crystal; method; remark; singlet–triplet splitting E(T) − E(S) [kJ/mol]
gaseous NiH(SH)Cl2; ωB97M-V//ωB97X-D3(BJ); "spin-contaminated; a species has a lower, rearranged form"; 0.4
gaseous Ru(NH2)2Cl2(CO)2; PBE0-D3(BJ)//ωB97X-D3(BJ); -; 40.6
gaseous RuO(CH2CHCHCH2)(CO)2; r²SCAN-D4//ωB97X-D3(BJ); -; 31.5